Simulation summary

| compound | space group | method | remark | formation energy from the elements [eV atom⁻¹] |
|---|---|---|---|---|
| Ti2Ir2SiGe | P-6m2 | r²SCAN+SOC | - | -0.83 |
| Ba3Au2In7 | R-3m | DFT-LDA | doubtful: it includes the strain energy of another functional's geometry | -0.50 |
| trigonal Hf3NbAl2 | P-3m1 | GGA-PBEsol | - | -0.28 |
| hexagonal LuAuSi | P-6m2 | GGA-PBEsol | - | -0.83 |
| tetragonal Fe8GaSn5Ge2 | I4/mmm | GGA-PBEsol | - | 0.11 |
| PbCd3SnTe5 | Cm | r2SCAN meta-GGA | - | -0.39 |
| BaCuMnSe3 | Cmcm | r²SCAN+rVV10 | doubtful: it includes the strain energy of another functional's geometry | -1.17 |
| tetragonal VMo2 | I4/mmm | PET-OMat-S (machine-learned potential) | - | -0.12 |
| orthorhombic ordered YPt5Al0.5Ga1.5 | Amm2 | SOGGA11 | doubtful: it includes the strain energy of another functional's geometry | -0.87 |
| YPd4Ga8 | I4/mmm | r2SCAN meta-GGA | - | -0.56 |
| cubic TiNi5 | F-43m | optB88-vdW | - | -0.25 |
| monoclinic Nb4CoPt3Ge4 | Pm | r2SCAN meta-GGA | - | -0.55 |
| hexagonal Hf3PtCu2Zn3 | P-62m | HSE06 hybrid DFT | doubtful: it includes the strain energy of another functional's geometry | -0.38 |
| WPdSi | Pnma | GGA-PBEsol | - | -0.27 |
| hexagonal Y6GaSn2 | P-62m | r2SCAN meta-GGA | - | -0.65 |
| Ca2N2I | C2/c | optPBE-vdW | doubtful: it includes the strain energy of another functional's geometry | -1.16 |
| monoclinic Sn2GeTe2Se2 | C2/m | DFT-LDA | - | -0.18 |
| orthorhombic ZnAlNO | Pca21 | DFT-LDA | - | -1.75 |
| cubic YAuAgAl | F-43m | PET-OMAD-S (machine-learned potential) | - | -0.55 |
| cubic TaW | Fd-3m | GGA-PBEsol | - | -0.07 |
| tetragonal TiTa5Pt2 | P-4m2 | PET-OMat-S (machine-learned potential) | - | -0.48 |
| orthorhombic InAlS2Se | Cmc21 | r²SCAN+D3(BJ) | - | -0.99 |
| Mn6InGa3Al2 | Cm | GGA-PBEsol | - | -0.09 |
| orthorhombic Au2ZnAl2 | Pmmn | DFT-LDA | doubtful: it includes the strain energy of another functional's geometry | -0.38 |
| orthorhombic Ca6Cu2PdAu3 | Cmmm | GGA-PBEsol | - | -0.48 |
| monoclinic Mn2Pd3Au6 | C2/m | HSE06 hybrid DFT | doubtful: it includes the strain energy of another functional's geometry | -0.34 |
| orthorhombic Zn3S2Te | Imm2 | DFT-LDA | doubtful: it includes the strain energy of another functional's geometry | -0.67 |
| tetragonal NiTa2O6 | P42/mnm | r2SCAN meta-GGA | - | -2.69 |
| MnFeCoPt | P4mm | r2SCAN meta-GGA | doubtful: it includes the strain energy of another functional's geometry | -0.07 |
| monoclinic TaMoSe3Te | Cm | HSE06+D3(BJ) | doubtful: it includes the strain energy of another functional's geometry | -0.72 |
| hexagonal Sr3Pt | P6322 | HSE06 hybrid DFT | - | -0.56 |
| monoclinic BaZnP | C2/m | BEEF-vdW | doubtful: it includes the strain energy of another functional's geometry | -0.75 |